Q: What does r2SCAN + spin-orbit coupling give for holes in H-phase Ti2CS (remark: The undoped crystal's own electrons and holes change the coefficient by 10 μV/K or more up to 10²¹ per cm³ at 300 K, up to 10²¹ at 600 K and up to 10²¹ at 900 K, and the second set's often at heavier doping and lower temperature too. Those values, of which some even have their sign reversed, hang on the overlap, and on giving electrons and holes the same relaxation time. r2SCAN can close a real gap)?
A: The S (900 K, doping 1e+18 cm⁻³) is -28 μV K⁻¹, the S (900 K, doping 1e+19 cm⁻³) is -28 μV K⁻¹, the S (900 K, doping 1e+20 cm⁻³) is -27 μV K⁻¹ and the S (900 K, doping 1e+21 cm⁻³) is -12 μV K⁻¹.

Task: estimate the HSE06 + spin-orbit coupling result for electrons in Sr4Al6CrO16 [I-4m2] (remark: The electrons are so heavy that they may hop rather than move in bands, which the calculation assumes).
Answer: S (900 K, doping 1e+18 cm⁻³) -741 μV K⁻¹, S (900 K, doping 1e+19 cm⁻³) -542 μV K⁻¹, S (900 K, doping 1e+20 cm⁻³) -343 μV K⁻¹ and S (900 K, doping 1e+21 cm⁻³) -135 μV K⁻¹